Crystal	System	Functional	Remark	E_seg relative to a substitutional site in bulk Cu (negative if bound) [eV]
Ta impurity at the Σ7 (321)[-111] symmetric tilt grain boundary of face-centered cubic Cu	substituting for Cu 1.1 Å from the boundary plane, one solute atom per 0.96 nm²	r²SCAN	this method missed its lab check	-0.38